Computed values

Crystal  Symmetry  Theory  Remark  Result
CsRbFCl  P4/mmm, No. 123  PET-MAD-S 1.6 (machine-learned potential)  without LO-TO splitting  highest zone-center phonon frequency 174 cm⁻¹
BeGeSb2  R3m  PBE  -  density of states within about 0.2 eV of the Fermi level 0.135 states/eV per atom